DFT results

Q: What does HSE06 ΔSCF on r²SCAN+rVV10 geometries give for a C atom (in CH3AlCl; bonded to 3 H and Al) of the adsorbed product of the step O-H* + AlMe2Cl → O-AlMeCl* + CH4 on α-cristobalite SiO2(101) with 4.9 single silanols per nm² (coverage 0.61 per nm²) (remark: its lab check passed, but had no case like this; the product may have lower forms)?
A: The C 1s XPS binding energy referred to the vacuum level of the surface before adsorption and calibrated to a single measured peak is 289.31 eV.